Q: What does transition-state theory on r2SCAN+rVV10 give for the reaction O-H* + Ru(EtCp)(NC4H4) → O-Ru(EtCp)* + pyrrole (Ru(EtCp)(NC4H4) = (ethylcyclopentadienyl)(pyrrolyl)ruthenium) on β-Si3N4(0001) with 6.0 OH and 6.0 NH per nm² (1.50 nm² cell, gas at 10 Pa) (remark: not checked against measurements; the slab has a lower form)?
A: The Ea for desorption of the gaseous product (Arrhenius, 250 °C) is 1.06 eV, the log10(A_des / s⁻¹) for the gaseous product at 250 °C is 17.6 and the log10 of the first-order rate constant for desorption of the gaseous product in s⁻¹ at 250 °C is 7.4.

Task: estimate the transition-state theory on optB88-vdW//r2SCAN+rVV10 result for the reaction [C4H9O3P]H* + Hf(NMe2)4 → [C4H9O3P]Hf(NMe2)3* + HNMe2 (Hf(NMe2)4 = tetrakis(dimethylamido)hafnium) at a full inhibitor layer of butylphosphonic acid (bound by BuPO3H2 + OH* → PC4H10O3* + H2O; 0.7 per nm²) on SiOCH, modeled as methylated amorphous SiO2 with 2.8 Si-CH3 and 1.4 OH per nm² (lateral cell area 1.45 nm², under 10 Pa of gas) (remark: not checked against measurements; one patch of a glass that a learned potential made; the slab may have a lower form; with estimated vibrations).
Answer: Ea for desorption of the gaseous product (Arrhenius, 250 °C) 0.73 eV and log10 of the first-order rate constant for desorption of the gaseous product in s⁻¹ at 250 °C 10.7

Q: What does transition-state theory on HSE06-D3(BJ)//r2SCAN+rVV10 give for the reaction O-H* + SiMe(NMe2)3 → O-SiMe(NMe2)2* + HNMe2 (SiMe(NMe2)3 = tris(dimethylamino)(methyl)silane) on a-HfO2 (6.7 OH/nm²) (lateral cell area 1.19 nm², under 10 Pa of gas) (remark: not checked against measurements; one patch of a glass that a learned potential made)?
A: The Ea for desorption of the gaseous product (Arrhenius, 250 °C) is 0.50 eV and the log10 of the first-order rate constant for desorption of the gaseous product in s⁻¹ at 250 °C is 11.1.

Q: What does transition-state theory on r2SCAN+rVV10 give for the reaction O-H* + WF6 → O-WF5* + HF on a-Al2O3 (7.2 OH/nm²) (lateral cell area 1.11 nm², under 10 Pa of gas) (remark: not checked against measurements; one patch of a glass that a learned potential made; other bonds change too; the slab has a lower form)?
A: The Ea for desorption of the gaseous product (Arrhenius, 250 °C) is 0.72 eV, the log10(A_des / s⁻¹) for the gaseous product at 250 °C is 15.9 and the log10 of the first-order rate constant for desorption of the gaseous product in s⁻¹ at 250 °C is 8.9.

Task: estimate the transition-state theory on ωB97M-V//r2SCAN+rVV10 result for the reaction OH* + aniline → NHPh* + H2O on a-TiO2 (4.1 OH/nm²) (lateral cell area 1.46 nm², under 10 Pa of gas) (remark: not checked against measurements; one patch of a glass that a learned potential made).
Answer: Ea for desorption of the gaseous product (Arrhenius, 250 °C) 0.71 eV and log10 of the first-order rate constant for desorption of the gaseous product in s⁻¹ at 250 °C 8.7

Q: What does transition-state theory on optB88-vdW//r2SCAN+rVV10 give for the reaction C4H10O3P* + H2O → BuPO3H2 + OH* at a full inhibitor layer of butylphosphonic acid (bound by BuPO3H2 + OH* → PC4H10O3* + H2O; 4.7 per nm²) on a-Ta2O5 (4.7 OH/nm²) (lateral cell area 1.27 nm², under 10 Pa of gas) (remark: r2SCAN+rVV10 missed its lab check on layers' densities and losses; one patch of a glass that a learned potential made; the reference surface relaxed to a lower form; the slab has a lower form)?
A: The Ea for desorption of the gaseous product (Arrhenius, 250 °C) is 1.76 eV and the log10 of the first-order rate constant for desorption of the gaseous product in s⁻¹ at 250 °C is 5.1.

Task: estimate the transition-state theory on optB88-vdW//r2SCAN+rVV10 result for the reaction O-H* + MoCl5 → O-MoCl4* + HCl at a full inhibitor layer of aniline (bound by aniline + OH* → C6H6N* + H2O; 2.3 per nm²), less one molecule per cell, on hydroxylated monoclinic ZrO2(-111), with 4.5 bridging OH per nm² (1.33 nm² cell, gas at 10 Pa) (remark: not checked against measurements; with estimated vibrations).
Answer: Ea for desorption of the gaseous product (Arrhenius, 400 °C) 0.42 eV and log10 of the first-order rate constant for desorption of the gaseous product in s⁻¹ at 400 °C 12.3